Relaxed structures from a DFT study of interstitial Pd at the 90° Shockley partial in Si (Fd-3m)

They can include metastable forms and reference structures, such as a clean host or a free molecule. Learned potentials proposed many of the starting structures, and made any amorphous part.

The defect in the dipole's cell (PdSi576), relaxed in r2SCAN:
577
Lattice="18.8602 -18.9094 0.0129 21.0645 18.9094 -0.0214 0 0 15.3992" pbc="T T T"
Si 19.645 -16.152 0.02
Si 21.832 -15.349 0.02
Si 15.076 -12.999 0.016
Si 21.74 -12.992 0.015
Si 17.296 -12.204 0.018
Si 23.925 -12.162 0.013
Si 10.552 -9.867 0.017
Si 17.264 -9.839 0.014
Si 23.901 -9.82 0.009
Si 19.489 -9.054 0.012
Si 19.518 -6.695 0.012
Si 26.129 -6.698 0.001
Si 8.259 -5.887 0.011
Si 15.07 -5.898 0.006
Si 21.746 -5.906 0.009
Si 28.341 -5.927 0.022
Si 28.39 -3.58 0.033
Si 15.166 -3.532 0.005
Si 21.846 -3.549 0.009
Si 3.681 -2.76 0.021
Si 17.439 -2.759 0.006
Si 24.08 -2.761 0.002
Si 17.733 -0.41 0.014
Si 1.085 0.394 0.031
Si 19.97 0.394 -0.004
Si 20.246 2.744 0.01
Si 26.933 2.71 0.033
Si 34.039 2.7 0.022
Si 7.34 2.789 0.002
Si 13.74 2.892 0.017
Si 22.492 3.54 0.01
Si 36.242 3.546 0.011
Si 15.949 3.603 0.008
Si 29.367 5.826 0.02
Si 16.014 5.938 0.011
Si 22.613 5.898 0.005
Si 31.612 6.643 0.001
Si 18.224 6.708 0.004
Si 24.858 6.675 0.006
Si 24.891 9.042 0.004
Si 11.643 9.062 -0.008
Si 18.248 9.053 0.007
Si 13.849 9.823 0.026
Si 20.456 9.846 0
Si 27.128 9.823 0.015
Si 20.423 12.201 -0.002
Si 27.103 12.2 0.002
Si 16.025 12.932 -0.007
Si 22.631 12.992 -0.004
Si 22.538 15.351 -0.006
Si 18.111 16.13 -0.008
Si 3.35 -0.4 0.082
Si 7.63 0.426 0.072
Si 29.357 3.437 0.069
Si 13.828 12.156 0.059
Si 30.607 -2.86 0.16
Si 13.346 0.61 0.264
Si 31.153 -0.62 0.663
Si 11.133 0.614 1.255
Si 33.352 -0.612 1.667
Si 11.718 -3.427 1.806
Si 10.576 2.866 1.76
Si 16.337 -16.148 1.948
Si 18.534 -15.346 1.948
Si 18.427 -12.99 1.94
Si 25.025 -12.96 1.923
Si 13.899 -12.259 1.939
Si 20.633 -12.199 1.938
Si 13.894 -9.866 1.93
Si 20.6 -9.843 1.934
Si 27.188 -9.82 1.908
Si 16.134 -9.065 1.94
Si 29.405 -9.094 1.927
Si 9.432 -9.044 1.944
Si 22.808 -9.043 1.936
Si 29.401 -6.774 1.933
Si 16.166 -6.689 1.942
Si 22.836 -6.693 1.933
Si 9.435 -6.64 1.931
Si 18.413 -5.91 1.938
Si 25.051 -5.91 1.927
Si 11.687 -5.826 1.87
Si 25.141 -3.559 1.928
Si 4.835 -3.538 1.95
Si 18.516 -3.546 1.941
Si 33.755 -2.903 1.932
Si 20.767 -2.755 1.932
Si 14.055 -2.704 1.909
Si 21.037 -0.403 1.916
Si 27.614 -0.431 1.884
Si 23.307 0.388 1.869
Si 37.719 0.4 1.92
Si 23.598 2.74 1.928
Si 4.078 2.759 1.935
Si 16.958 2.753 1.939
Si 32.738 3.378 1.931
Si 19.183 3.544 1.937
Si 6.228 3.607 1.906
Si 12.709 3.729 1.922
Si 32.724 5.794 1.921
Si 19.294 5.899 1.931
Si 25.984 5.886 1.93
Si 12.733 6.036 1.932
Si 14.948 6.737 1.936
Si 21.519 6.695 1.929
Si 8.343 6.767 1.863
Si 28.268 9.026 1.939
Si 14.953 9.064 1.947
Si 21.554 9.055 1.928
Si 17.154 9.843 1.932
Si 23.779 9.844 1.927
Si 17.12 12.185 1.932
Si 23.755 12.208 1.925
Si 19.311 12.985 1.925
Si 25.979 13.005 1.927
Si 19.215 15.335 1.918
Si 21.4 16.14 1.918
Si 21.088 18.499 1.929
Si 31.596 -6.015 2.024
Si 27.358 -2.787 1.96
Si 7.058 -2.709 1.957
Si 14.525 -0.375 2.01
Si 4.481 0.412 2.002
Si 16.742 0.399 1.962
Si 30.39 2.631 2.039
Si 25.879 3.517 1.97
Si 28.254 6.626 1.96
Si 31.581 -3.692 2.094
Si 6.793 -0.342 2.107
Si 29.815 0.328 2.318
Si 11.231 -0.344 3.462
Si 34.259 0.333 3.682
Si 9.467 3.682 3.695
Si 26.09 -9.071 3.84
Si 12.777 -9.035 3.847
Si 12.792 -6.635 3.825
Si 24.075 -2.762 3.849
Si 10.658 -2.651 3.754
Si 24.292 -0.408 3.823
Si 36.571 -0.42 3.787
Si 1.108 0.402 3.849
Si 26.511 0.367 3.774
Si 33.993 2.7 3.829
Si 13.679 2.781 3.829
Si 36.216 3.529 3.838
Si 9.45 6.007 3.765
Si 24.908 9.064 3.85
Si 20.414 12.192 3.85
Si 27.147 12.249 3.848
Si 22.621 12.983 3.847
Si 22.521 15.339 3.843
Si 18.112 16.142 3.84
Si 19.654 -16.148 3.872
Si 21.838 -15.343 3.872
Si 15.067 -13.014 3.859
Si 21.737 -12.993 3.863
Si 17.291 -12.216 3.862
Si 23.928 -12.195 3.858
Si 10.548 -9.876 3.863
Si 17.264 -9.851 3.86
Si 23.892 -9.852 3.856
Si 19.489 -9.063 3.859
Si 19.521 -6.703 3.857
Si 26.094 -6.744 3.851
Si 28.309 -6.042 3.856
Si 15.053 -5.873 3.864
Si 21.746 -5.907 3.856
Si 8.322 -5.807 3.865
Si 28.332 -3.735 3.866
Si 21.848 -3.552 3.852
Si 34.821 -3.616 3.884
Si 15.125 -3.496 3.87
Si 8.31 -3.392 3.855
Si 3.657 -2.769 3.866
Si 17.418 -2.746 3.867
Si 3.338 -0.408 3.872
Si 17.717 -0.396 3.923
Si 13.426 0.424 3.901
Si 19.987 0.393 3.874
Si 20.26 2.745 3.859
Si 26.986 2.694 3.892
Si 7.295 2.891 3.857
Si 22.508 3.54 3.853
Si 15.894 3.552 3.858
Si 29.357 5.815 3.915
Si 15.99 5.904 3.86
Si 22.624 5.904 3.85
Si 31.61 6.629 3.854
Si 18.206 6.686 3.854
Si 24.87 6.69 3.852
Si 11.641 6.773 3.853
Si 18.237 9.035 3.853
Si 11.638 9.093 3.859
Si 13.857 9.814 3.88
Si 20.444 9.836 3.853
Si 27.15 9.857 3.856
Si 13.843 12.135 3.913
Si 16.021 12.952 3.865
Si 30.467 -2.875 4.027
Si 29.326 3.416 3.981
Si 7.704 0.601 4.124
Si 29.909 -0.624 4.53
Si 9.906 0.606 5.125
Si 27.693 -0.617 5.52
Si 10.443 2.85 5.629
Si 11.708 -3.438 5.739
Si 33.417 -0.434 5.716
Si 37.701 0.392 5.707
Si 8.357 6.747 5.715
Si 21.106 18.507 5.744
Si 16.306 -16.158 5.787
Si 18.512 -15.359 5.793
Si 18.416 -13 5.79
Si 25.024 -12.946 5.797
Si 13.942 -12.21 5.784
Si 20.624 -12.21 5.789
Si 20.589 -9.854 5.787
Si 13.916 -9.834 5.771
Si 27.195 -9.83 5.761
Si 9.43 -9.052 5.79
Si 16.151 -9.051 5.782
Si 22.796 -9.062 5.781
Si 29.4 -9.067 5.796
Si 9.434 -6.65 5.786
Si 16.18 -6.684 5.779
Si 22.817 -6.716 5.782
Si 29.398 -6.745 5.804
Si 31.603 -6.004 5.846
Si 18.425 -5.908 5.781
Si 25.028 -5.946 5.776
Si 11.68 -5.835 5.764
Si 4.82 -3.554 5.781
Si 25.089 -3.611 5.778
Si 18.53 -3.55 5.78
Si 27.299 -2.899 5.77
Si 20.78 -2.754 5.779
Si 33.706 -2.797 5.786
Si 7.028 -2.711 5.771
Si 14.015 -2.698 5.819
Si 21.06 -0.405 5.79
Si 4.321 0.406 5.823
Si 16.581 0.404 5.845
Si 23.299 0.4 5.771
Si 16.945 2.747 5.785
Si 23.593 2.75 5.782
Si 4.083 2.77 5.784
Si 19.177 3.537 5.778
Si 25.868 3.525 5.787
Si 32.862 3.503 5.786
Si 6.238 3.629 5.801
Si 12.654 3.584 5.755
Si 12.701 5.929 5.764
Si 19.291 5.896 5.778
Si 25.972 5.892 5.782
Si 32.786 5.876 5.775
Si 14.914 6.694 5.786
Si 21.519 6.688 5.775
Si 28.23 6.66 5.81
Si 14.936 9.033 5.801
Si 21.554 9.048 5.775
Si 28.258 9.046 5.787
Si 17.144 9.814 5.778
Si 23.778 9.837 5.775
Si 17.122 12.155 5.775
Si 23.75 12.2 5.77
Si 19.306 12.985 5.773
Si 25.972 12.992 5.771
Si 19.218 15.342 5.768
Si 21.406 16.144 5.768
Si 31.581 -3.681 5.9
Si 6.528 -0.376 5.884
Si 14.26 -0.337 5.947
Si 30.637 2.675 5.888
Si 31.231 0.366 6.175
Si 9.813 -0.375 7.309
Si 26.774 0.327 7.536
Si 10.408 -2.684 7.597
Si 24.449 -0.414 7.638
Si 34.52 0.368 7.604
Si 9.464 3.675 7.589
Si 9.441 5.998 7.643
Si 19.646 -16.152 7.718
Si 21.833 -15.349 7.719
Si 15.075 -12.999 7.715
Si 21.74 -12.992 7.714
Si 17.296 -12.204 7.717
Si 23.925 -12.163 7.713
Si 10.55 -9.869 7.717
Si 17.264 -9.839 7.713
Si 23.9 -9.821 7.709
Si 12.786 -9.056 7.698
Si 19.489 -9.054 7.712
Si 26.108 -9.04 7.686
Si 12.814 -6.67 7.675
Si 19.52 -6.694 7.712
Si 26.129 -6.701 7.701
Si 8.26 -5.886 7.71
Si 15.069 -5.899 7.705
Si 21.748 -5.904 7.708
Si 28.341 -5.934 7.723
Si 28.386 -3.59 7.732
Si 34.81 -3.636 7.686
Si 8.185 -3.513 7.699
Si 15.166 -3.533 7.704
Si 21.851 -3.545 7.708
Si 3.682 -2.76 7.721
Si 17.439 -2.76 7.704
Si 24.087 -2.756 7.7
Si 17.731 -0.41 7.711
Si 36.729 -0.414 7.664
Si 1.087 0.395 7.73
Si 19.968 0.395 7.691
Si 20.248 2.744 7.704
Si 27.025 2.689 7.665
Si 34.023 2.703 7.713
Si 7.34 2.789 7.702
Si 13.738 2.893 7.717
Si 29.335 3.427 7.743
Si 22.496 3.542 7.701
Si 36.232 3.546 7.704
Si 15.946 3.603 7.707
Si 29.363 5.825 7.721
Si 16.013 5.938 7.71
Si 22.614 5.901 7.704
Si 31.611 6.639 7.699
Si 11.645 6.741 7.685
Si 18.223 6.708 7.704
Si 24.858 6.681 7.705
Si 24.891 9.047 7.703
Si 11.643 9.063 7.694
Si 18.248 9.053 7.706
Si 13.849 9.823 7.727
Si 20.455 9.847 7.7
Si 27.128 9.827 7.713
Si 20.423 12.203 7.698
Si 27.103 12.203 7.701
Si 16.022 12.938 7.69
Si 22.631 12.994 7.697
Si 22.539 15.352 7.694
Si 18.107 16.131 7.691
Si 3.351 -0.4 7.781
Si 7.63 0.426 7.772
Si 13.828 12.156 7.759
Si 30.6 -2.856 7.859
Si 13.344 0.611 7.963
Si 31.137 -0.612 8.364
Si 11.132 0.615 8.956
Si 33.343 -0.608 9.365
Si 11.719 -3.427 9.506
Si 10.576 2.866 9.461
Si 16.335 -16.148 9.639
Si 18.533 -15.346 9.643
Si 18.427 -12.99 9.638
Si 25.025 -12.96 9.624
Si 13.9 -12.258 9.638
Si 20.633 -12.199 9.637
Si 13.895 -9.865 9.63
Si 20.6 -9.843 9.633
Si 27.188 -9.819 9.608
Si 16.134 -9.065 9.639
Si 29.404 -9.092 9.63
Si 9.432 -9.043 9.643
Si 22.807 -9.044 9.635
Si 29.4 -6.771 9.638
Si 16.166 -6.689 9.641
Si 22.835 -6.694 9.632
Si 9.435 -6.639 9.63
Si 18.413 -5.91 9.637
Si 25.051 -5.912 9.626
Si 11.687 -5.826 9.569
Si 25.14 -3.562 9.627
Si 4.835 -3.538 9.65
Si 18.515 -3.546 9.64
Si 33.751 -2.899 9.63
Si 20.766 -2.755 9.629
Si 14.055 -2.704 9.608
Si 21.034 -0.403 9.609
Si 27.611 -0.436 9.579
Si 23.303 0.386 9.555
Si 37.716 0.4 9.614
Si 23.602 2.737 9.612
Si 4.078 2.759 9.634
Si 16.958 2.753 9.636
Si 32.738 3.379 9.628
Si 19.183 3.544 9.631
Si 25.887 3.505 9.586
Si 6.228 3.607 9.606
Si 12.709 3.729 9.623
Si 32.724 5.796 9.621
Si 19.294 5.899 9.629
Si 25.987 5.877 9.619
Si 12.733 6.036 9.632
Si 14.948 6.737 9.636
Si 21.519 6.695 9.629
Si 8.343 6.767 9.563
Si 28.267 9.03 9.636
Si 14.953 9.064 9.647
Si 21.554 9.055 9.627
Si 17.153 9.843 9.63
Si 23.78 9.844 9.627
Si 17.12 12.185 9.627
Si 23.756 12.209 9.625
Si 19.311 12.985 9.623
Si 25.98 13.005 9.627
Si 19.215 15.336 9.615
Si 21.399 16.141 9.616
Si 21.086 18.5 9.626
Si 31.595 -6.013 9.722
Si 27.358 -2.791 9.658
Si 7.058 -2.709 9.657
Si 14.525 -0.375 9.709
Si 4.481 0.412 9.701
Si 16.742 0.399 9.66
Si 30.389 2.634 9.72
Si 28.252 6.632 9.658
Si 31.578 -3.689 9.791
Si 6.793 -0.342 9.807
Si 29.808 0.335 10.025
Si 11.231 -0.344 11.163
Si 34.264 0.329 11.381
Si 26.468 0.353 11.445
Si 9.467 3.682 11.396
Si 26.091 -9.068 11.54
Si 12.78 -9.031 11.547
Si 12.793 -6.632 11.525
Si 24.065 -2.776 11.546
Si 10.658 -2.652 11.454
Si 24.263 -0.428 11.513
Si 36.574 -0.421 11.483
Si 1.106 0.402 11.546
Si 26.907 2.688 11.538
Si 34.004 2.697 11.52
Si 13.681 2.781 11.528
Si 22.506 3.537 11.54
Si 36.224 3.529 11.532
Si 22.625 5.9 11.548
Si 9.45 6.007 11.465
Si 24.872 6.681 11.545
Si 24.909 9.057 11.546
Si 20.414 12.191 11.549
Si 27.146 12.248 11.548
Si 22.621 12.982 11.547
Si 22.521 15.339 11.542
Si 18.114 16.142 11.538
Si 19.652 -16.148 11.569
Si 21.836 -15.343 11.571
Si 15.069 -13.014 11.558
Si 21.737 -12.993 11.563
Si 17.291 -12.216 11.561
Si 23.928 -12.194 11.558
Si 10.552 -9.869 11.563
Si 17.264 -9.852 11.559
Si 23.892 -9.851 11.556
Si 19.488 -9.064 11.558
Si 19.519 -6.706 11.557
Si 26.096 -6.739 11.552
Si 28.308 -6.03 11.561
Si 15.055 -5.871 11.564
Si 21.742 -5.912 11.556
Si 8.322 -5.807 11.564
Si 28.334 -3.719 11.572
Si 21.84 -3.56 11.551
Si 34.826 -3.622 11.576
Si 15.126 -3.495 11.569
Si 8.31 -3.392 11.555
Si 3.656 -2.769 11.565
Si 17.418 -2.746 11.566
Si 3.337 -0.408 11.571
Si 17.716 -0.396 11.621
Si 13.428 0.423 11.601
Si 19.986 0.393 11.569
Si 20.258 2.745 11.552
Si 7.295 2.891 11.557
Si 29.362 3.455 11.644
Si 15.897 3.552 11.558
Si 29.362 5.835 11.613
Si 15.991 5.903 11.56
Si 31.614 6.639 11.552
Si 18.206 6.685 11.553
Si 11.641 6.773 11.553
Si 18.237 9.035 11.551
Si 11.638 9.092 11.56
Si 13.856 9.814 11.579
Si 20.445 9.835 11.553
Si 27.15 9.855 11.555
Si 13.843 12.136 11.611
Si 16.023 12.948 11.561
Si 30.472 -2.864 11.725
Si 7.704 0.601 11.824
Si 29.928 -0.605 12.235
Si 9.906 0.605 12.825
Si 27.693 -0.565 13.209
Si 10.444 2.85 13.328
Si 11.708 -3.438 13.439
Si 33.453 -0.463 13.417
Si 37.702 0.391 13.406
Si 8.357 6.748 13.415
Si 21.107 18.507 13.443
Si 16.307 -16.159 13.487
Si 18.513 -15.358 13.493
Si 18.416 -12.999 13.49
Si 25.024 -12.945 13.497
Si 13.948 -12.205 13.484
Si 20.625 -12.208 13.489
Si 20.59 -9.852 13.486
Si 13.919 -9.83 13.471
Si 27.195 -9.829 13.461
Si 9.429 -9.053 13.49
Si 22.799 -9.058 13.481
Si 29.4 -9.065 13.495
Si 16.153 -9.049 13.482
Si 9.433 -6.651 13.486
Si 16.181 -6.682 13.478
Si 22.821 -6.71 13.482
Si 29.399 -6.742 13.504
Si 31.604 -6.002 13.544
Si 18.424 -5.909 13.481
Si 25.033 -5.936 13.476
Si 11.68 -5.835 13.463
Si 4.819 -3.555 13.481
Si 18.527 -3.551 13.479
Si 25.098 -3.597 13.479
Si 27.309 -2.867 13.477
Si 20.776 -2.758 13.479
Si 33.721 -2.818 13.486
Si 7.027 -2.712 13.471
Si 14.016 -2.698 13.518
Si 21.05 -0.41 13.489
Si 4.319 0.406 13.522
Si 16.584 0.404 13.545
Si 23.285 0.39 13.465
Pd 28.369 2.205 13.493
Si 16.948 2.747 13.485
Si 23.559 2.738 13.479
Si 4.081 2.77 13.483
Si 19.182 3.536 13.477
Si 25.819 3.521 13.484
Si 32.919 3.523 13.486
Si 6.237 3.629 13.501
Si 12.656 3.583 13.455
Si 12.702 5.928 13.463
Si 19.292 5.895 13.477
Si 25.968 5.885 13.479
Si 32.791 5.891 13.474
Si 14.914 6.693 13.485
Si 21.52 6.685 13.474
Si 28.226 6.654 13.51
Si 14.937 9.033 13.5
Si 21.555 9.046 13.474
Si 28.257 9.042 13.488
Si 17.145 9.812 13.477
Si 23.78 9.831 13.473
Si 17.123 12.153 13.474
Si 23.751 12.196 13.469
Si 19.307 12.984 13.472
Si 25.972 12.99 13.471
Si 19.219 15.341 13.467
Si 21.406 16.144 13.468
Si 31.585 -3.679 13.596
Si 6.527 -0.377 13.583
Si 14.262 -0.337 13.647
Si 30.744 2.655 13.614
Si 31.291 0.347 13.878
Si 9.813 -0.376 15.009
Si 10.407 -2.684 15.296
Si 24.423 -0.42 15.339
Si 26.733 0.343 15.264
Si 34.533 0.363 15.307
Si 9.463 3.674 15.287
Si 9.441 5.997 15.342
Si 12.787 -9.054 15.398
Si 26.108 -9.038 15.386
Si 12.814 -6.669 15.375
Si 34.818 -3.645 15.391
Si 8.185 -3.513 15.399
Si 36.739 -0.415 15.368
Si 11.645 6.739 15.383
